DFT results

Ta2W3Ti2 [R-3m] by HSEsol+SOC => atomic volume 16.1 A^3/atom
CaPd4O8 [R-3m] by DFT (LDA) (remark: doubtful: it includes the strain energy of another functional's geometry) => heat of formation -1.05 eV/atom